Simulation summary

Co4N (space group Pm-3m), +2.4% equibiaxial strain in (001), other strain components zero; LDA; calculated energy gap 0.00 eV
α-quartz GeO2, [1-100] axis strained by +1.6%, remaining dimensions unchanged; LAK; calculated energy gap 4.25 eV; vs expt.: unstrained GeO2 (hexagonal, quartz type, P3121): band gap = 6.6 eV
Co2Al2PbSi (space group Imma), on the lattice of Co2Al2SiGe; HSE06; calculated energy gap 0.00 eV
Hf2IClBr4 (space group Pm); HSE06+D3(BJ); calculated energy gap 0.59 eV
KCaBiI6 (space group P312), +1.6% biaxial strain in the (0001) plane, other dimensions held; HSE06; calculated energy gap 3.67 eV
InGa2AlO6 (space group R-3), (0001) in-plane biaxial strain of +0.75%; r2SCAN+D3(BJ)-ATM; calculated energy gap 3.24 eV
CuAgSe4O10 (space group P-1); rVV10; calculated energy gap 0.15 eV
CuAlSTe (space group Cc); HISS; calculated energy gap 2.89 eV